Computed values

We ran r²SCAN on the (331) facet of Pt6ZnSb (platinum zinc antimonide) (space group Fm-3m) and found that its surface formation energy is 1.51 J m-2. When intermetallic Co7Pd24Pb (space group Pm-3m) is calculated with r²SCAN, the calculated energy gap is 0.00 eV. We ran PBEsol's harmonic phonons on SrCaF4 (strontium calcium fluoride) (space group P4/mmm) and found that its band-gap ZPR (fixed lattice) is -692 meV and its ΔEg(300 K) at fixed lattice parameters is -942 meV. We ran r²SCAN on GdV2O4 (gadolinium vanadium oxide) (space group I41/amd) and found that its density ρ is 6.71 g/cm³, its formation energy ΔEcp relative to the most competing phases is 53 meV/atom, its crystal binding energy relative to isolated atoms is 6.45 eV/atom and its density of states at the Fermi level is 0.10 per eV per atom. When Ba7U7O24 (barium uranium oxide) (space group P1) is calculated with r2SCAN+U, the calculated min. direct gap is 1.20 eV. When schafarzikite-type MgSb2O4 is calculated with r²SCAN, the ΔEf is -1.91 eV/atom. When Ba3SrO4 (barium strontium oxide) (space group Pm-3m) is calculated with r²SCAN, the energy of the self-trapped hole level above the valence band maximum is 1.08 eV and the hole self-trapping energy is 0.45 eV. When Cr3Si-type Ti3Pt is calculated with r²SCAN (remark: the magnetic order is undecided), the maximum local moment m_max is 0.42 μ_B, the saturation magnetisation μ_0M_s is 0.09 T, the absolute value of the spin polarization at EF is 3 % and the ferromagnetic stabilization energy relative to the lowest competing magnetic order is -8 meV per magnetic atom. When H in an interstitial position in Cs2LiNbO4 (cesium lithium niobium oxide) (space group Cmc21) is calculated with derived from the study of a defect (r2SCAN, against HSE06's band edges), and from the study of self-trapping (r2SCAN, with the carrier's self-interaction removed), the reaction energy for replacement of a hole by a proton is -1.40 eV. We ran r2SCAN+U on MgNi15Si8O32 (space group C2/m) (remark: the magnetic order is undecided) and found that its maximum local moment m_max is 1.70 μ_B, its saturation magnetisation μ_0M_s is 0.04 T and its ferromagnetic stabilization energy relative to the lowest competing magnetic order is -2 meV per magnetic atom. We ran DD-r2SCANH with spin-orbit coupling on CaLu2O4 (calcium lutetium oxide) (space group Pnma) and found that its offset of the lowest direct gap above the band gap computed with DD-r²SCANH is 0.00 eV. When Ag2ZnSiSe3S (space group Cm) is calculated with HSE06+D3, the ΔEf is -0.46 eV/atom. When a (110)-oriented L10 PdAg surface is calculated with r²SCAN, the surface formation energy is 1.38 J m-2. We ran r²SCAN on SrNiO3 (space group Pm-3m) and found that its shear modulus is 71 GPa and its modulus of elasticity in tension is 186 GPa. When fcc rhodium is calculated with r²SCAN, the bulk modulus K is 283 GPa. Measurements on Rh (Fm-3m) find a bulk modulus of 270.4 GPa (measurement temperature between 1 and 300 K). We ran a search for hops corrected in HSE06 (with a learned potential, which alone relaxed some or all structures) on orthorhombic lanthanum scandate and found that its Em(V_O) for 3D percolation (HSE06) is 0.54 eV. When Ba3In2O5Cl2 (space group I4/mmm) is calculated with HSE06 with spin-orbit coupling where it matters, over all directions, the conduction-band effective mass is 0.33 m0. We ran r2SCAN+rVV10 on the (101) surface of Be2SnSiAs4 (space group I-4) (remark: may be polar) and found that its surface formation energy is 1.17 J m-2. When NaAg7Ga8O16 (sodium silver gallium oxide) (space group C2/m) is calculated with r2SCANh, the calculated band gap including spin-orbit coupling is 2.04 eV, the density ρ is 6.94 g/cm³ and the formation energy ΔEcp relative to the most competing phases is 33 meV/atom. We ran the study of a defect (r2SCAN+rVV10, against HSE06's band edges, with one trapped carrier's self-interaction removed) on interstitial Ag in Mg2CdSeS2 (space group Cmc21) and found that its defect formation energy for a midgap Fermi level, minimized over the allowed atomic chemical potentials is 1.09 eV and its interstitial formation energy at mid-gap (elemental reference) is 1.09 eV. We ran r2SCANh on Ba2Y2O5 (barium yttrium oxide) (space group C2/m) and found that its ΔEf is -3.36 eV/atom. We ran HSE on fluorite-type barium fluoride and found that its net spin moment is 0.00 μB per atom. We ran HSE on OsSi4P4 (space group P1) and found that its calculated min. direct gap is 2.57 eV and its calculated band gap including spin-orbit coupling is 1.95 eV. When a (100)-oriented intermetallic Sc6TcPd5 surface (space group Cmmm) is calculated with r²SCAN, the E_vac − EF is 3.83 eV.